Formula & Symmetry & Theory & Result \\
\hline
orthorhombic zirconium titanium nitride (ZrTi₂N₄) & Cmcm & r²SCAN, intrinsic part, bands filled at 300 K & σSH (r2SCAN) 1 ħ/e S/cm; SHC for spin along the spin-current direction (r2SCAN) 1 ħ/e S/cm \\
cubic calcium rhenium germanide (Ca₃Re₄Ge₄) & I4̄3m & r²SCAN, intrinsic part, bands filled at 300 K & σSH (r2SCAN) -66 ħ/e S/cm; SHC for spin along the spin-current direction (r2SCAN) 0 ħ/e S/cm \\
cubic bismuth platinum selenide (BiPtSe) & P2₁3 & r²SCAN, intrinsic part, bands filled at 300 K & σSH (r2SCAN) 288 ħ/e S/cm \\
tetragonal hafnium copper silicide (Hf₂CuSi₂) & P4/mbm & r²SCAN, intrinsic part, bands filled at 300 K & σSH (r2SCAN) -591 ħ/e S/cm; SHC for spin along the spin-current direction (r2SCAN) 42 ħ/e S/cm \\
tetragonal zinc thallium antimonide (Zn₂TlSb₂) & I4cm & r²SCAN, intrinsic part, bands filled at 300 K & σSH (r2SCAN) 422 ħ/e S/cm \\
tetragonal yttrium palladium antimonide (Y₂PdSb₂) & P4̄m2 & r²SCAN, intrinsic part, bands filled at 300 K & σSH (r2SCAN) 166 ħ/e S/cm; SHC for spin along the spin-current direction (r2SCAN) 28 ħ/e S/cm \\
Li3MgAu2 & P-3m1 & r²SCAN, intrinsic part, bands filled at 300 K & σSH (r2SCAN) 222 ħ/e S/cm; SHC for spin along the spin-current direction (r2SCAN) 61 ħ/e S/cm \\
trigonal indium tin telluride (InSn₂Te₃) & P3̄m1 & r²SCAN, intrinsic part, bands filled at 300 K & σSH (r2SCAN) 44 ħ/e S/cm; SHC for spin along the spin-current direction (r2SCAN) 12 ħ/e S/cm \\